DFT results

reduced-density amorphous InGaZnO4 (ρ = 4.75 g cm⁻³), O atom (bonded to 1 In, 1 Ga and 1 Zn; 2.50 Å from the defect) at an O vacancy (charge 0; the missing O was bonded to 1 In and 2 Ga; nearest metals In at 1.6 Å, Ga at 1.6 Å, Ga at 2.5 Å, Ga at 3.3 Å and Ga at 3.6 Å); LAK on r2SCAN geometries (remark: such values missed their lab check; a learned potential made the glass; includes a lasting rearrangement of the glass); quadrupole coupling C_Q of ¹⁷O: 5.17 MHz